Computed values

1. amorphous In-Ga-Zn-O (In:Ga:Zn = 2:1:3), O atom (bonded to 1 In and 2 Ga at 1.81 to 2.16 Å), defect-free, quenched sample 4: LAK on r²SCAN geometries (remark: such values missed their lab check; a learned potential made the glass) quadrupole coupling C_Q of ¹⁷O 4.21 MHz
2. bare Ta(110) surface, ordered monolayer of the thiol C12H23F3S (R-SH → RS* + ½ H2, R = 12,12,12-trifluorododecyl), 3.26 molecules per nm², 1 per cell: rev-vdW-DF2 (remark: this kind of calculation missed its lab check; such changes were mostly too negative) change in work function on coating -1.31 eV
3. cubic diamond (C), Al_C-O_C complex, charge -2, spin 1/2, about C1 symmetry, nucleus: Al with 1 O at 1.64 Å and 4 C at 1.81 to 2.21 Å, part of the defect, 2.5 Å from the atom with the most spin: PBEsol on HSE06 geometries quadrupole coupling eQVzz/h of ²⁷Al -13.9 MHz, net spin on the atom (in its Voronoi cell) 0.010 electrons
4. a 6-atom Ni cluster on bare rutile TiO2(110), lowest form found, unreacted with the surface: rev-vdW-DF2 (remark: the same calculation in r2SCAN+rVV10 missed its lab check; the program warned about an electronic state; depends on the slab's thickness) energy to detach one atom as an isolated adatom 0.98 eV, binding energy per atom against free atoms (positive if bound) 3.46 eV
5. NiCp2 adsorbed on bare monoclinic ZrO2(-111), coverage 0.75 per nm², intact: r²SCAN+rVV10 shortest bond from adsorbate C to surface Zr 2.99 Å, largest change in Ni-C bond length on adsorption -0.018 Å
6. 2H-MoS2:P (P63/mmc, [P] = 5.8×10²⁰ cm⁻³, 1.56% of S sites), bulk layered crystal, periodic array of neutral dopants, at the undoped r2SCAN+rVV10 lattice, no spin-orbit coupling: r²SCAN on r²SCAN+rVV10 geometries (remark: the same calculation in HSE06 missed its lab check) optical effective mass of the holes 0.904 m_e, unscreened plasma energy 0.937 eV
7. AlN, B_Al-C_N complex, charge +2, spin 1/2, about Cs symmetry, nucleus: N with 4 Al at 1.86 to 1.93 Å, 3.32 Å from the atom with the most spin, mean of 2 alike: r²SCAN on HSE06 geometries (remark: in a test radical the isotropic part was over 25% off the all-electron value) isotropic ¹⁴N hyperfine coupling a 4.85 MHz, axial ¹⁴N hyperfine coupling b (A∥ = a + 2b) 1.47 MHz
8. ZrSiO4 in I41/amd, Al_Si-P_Si complex, charge +1, spin 1/2, about Cs symmetry, nucleus: Si with 4 O at 1.62 to 1.63 Å, 3.54 Å from the atom with the most spin, mean of 2 alike: DD-PBE0 on HSE06 geometries (remark: the isotropic part lacks core polarization) isotropic ²⁹Si hyperfine coupling a 1.17 MHz, axial ²⁹Si hyperfine coupling b (A∥ = a + 2b) -0.32 MHz
9. surface dissociation step CH2C(C)CH2* + * → CH2C(C)CH* + H* on Al/Ru-terminated RuAl(110): harmonic transition-state theory on optB88-vdW//rev-vdW-DF2 (remark: the same calculation in rev-vdW-DF2 missed its lab check on barriers) log10 of the forward rate constant in s⁻¹ (200 °C) 6.4, log10 of the forward rate constant in s⁻¹ (300 °C) 7.6, log10 of the forward rate constant in s⁻¹ (400 °C) 8.4, log10 of the backward rate constant in s⁻¹ (300 °C, per site at unit coverages) 7.0
10. ordered Mg0.5Zn0.5Se in P-4m2, point defect Zr_Mg, an ordered alloy: DD-RSH-CAM zero phonon line (hole capture at charge +1) 1.88 eV, relaxation energy (hole capture at charge +1) 0.41 eV, mean phonon energy (hole capture at charge +1) 27 meV, lower bound on the Huang Rhys factor (hole capture at charge +1) 15.0, classical barrier to nonradiative capture (hole capture at charge +1) 1.34 eV, emission peak if radiative (hole capture at charge +1) 1.47 eV
11. amorphous In-Ga-Zn oxide (In:Ga:Zn = 4:1:1), In atom (bonded to 5 O; 2.14 Å from the defect) at an O vacancy with one H 3.5 Å away (charge -1; as H on metal; the missing O was bonded to 2 In and 1 Ga; the metals nearest to the vacant site are In at 1.7 Å, In at 1.8 Å, In at 2.1 Å, In at 3.0 Å and In at 3.6 Å): DFT-r2SCAN (remark: not checked against measurements; a learned potential made the glass; it may ionize in a larger cell; metals trap two of the electrons, and in HSE06 such forms are almost never as stable as charge +1; without the cell's charged background, about 0.2 eV higher per unit of positive charge; with the core hole its sign may differ) initial-state In 1s binding-energy shift (relative to its element's mean in the defect-free film) 0.38 eV, initial-state In 1s binding-energy shift (relative to the same atom without the defect) 0.08 eV
12. amorphous In-Zn-O with In:Zn = 1:3, defect-free: r²SCAN with semicore states (remark: such values missed their lab check; a learned potential made the glass) mean size of the quadrupole coupling C_Q of ⁶⁷Zn (highest of 7 quenched samples) 22.1 MHz, scatter (1σ) of the mean size of the quadrupole coupling C_Q of ⁶⁷Zn (over 7 quenched samples) 0.9 MHz
13. clean Co(0001) surface, F atom (bonded to 3 Co of the surface) of the adsorbed product of the step WF6 → WF5* + F*, coverage 1.19 per nm²: r²SCAN ΔSCF on r²SCAN+rVV10 geometries (remark: its lab check passed, but had no case like this; the product may have lower forms) core-level F 1s binding energy (from the Fermi level, calibrated to one measured line) 683.78 eV
14. VN in P-6m2, In dissolved, rich limits set by the pure elements or spontaneous vacancies, ignoring other compounds: RPBE on r²SCAN geometries (remark: not checked against measurements; a structure wasn't relaxed in its final electronic state) equilibrium activation energy of diffusion as an interstitial, from its most stable site (V-rich) 10.33 eV, equilibrium activation energy of diffusion as an interstitial, from its most stable site (N-rich) 12.27 eV
15. amorphous In-Ga oxide (In:Ga = 2:1), O atom (bonded to 2 In and 2 Ga at 1.90 to 2.45 Å), defect-free, quenched sample 6: r²SCAN with semicore states (remark: such values missed their lab check; a learned potential made the glass; the sign means little, as η is near 1) quadrupole coupling C_Q of ¹⁷O -2.45 MHz
16. Si-O bond breaking by F⁻(aq) in SiO2 modeled as a Si(OSiH3)F2-OSiH3 cluster, 1 further explicit water, etchant at 1 mol/L, associative path: ωB97M-V/C-PCM//B3LYP-D4 (remark: this method missed its lab check; with so few waters the separated reactants lie too high, so the etchant seems too reactive) Gibbs energy of the reactant complex relative to the separated reactants (25 °C) 19.2 kJ/mol, Gibbs energy of the first transition state relative to the separated reactants (Si-F forms, 25 °C) 35.6 kJ/mol, Gibbs energy of the first intermediate relative to the separated reactants (adduct, 25 °C) -49.8 kJ/mol, Gibbs energy of the second intermediate relative to the separated reactants (adduct, 25 °C) -22.2 kJ/mol, Gibbs energy of the third transition state relative to the separated reactants (Si-O breaks and H transfer, 25 °C) 32.8 kJ/mol, Gibbs energy of the product complex relative to the separated reactants (25 °C) -43.6 kJ/mol